Simulation summary

Al1 Fe14 Si1 (Cmmm) by DFT (PBEsol) → D(E) averaged from about 0.4 eV below to about 0.4 eV above EF 0.998 states/eV per atom, electron spin polarization in an energy window around EF 14.00 %, arithmetic mean of the Voigt and Reuss shear moduli 99.29 GPa, isotropic Young's modulus in the Voigt–Reuss–Hill (VRH) scheme 253.7 GPa, largest local magnetic moment (spin contribution) 2.311 Bohr magnetons, isotropic Poisson ratio (VRH) 0.278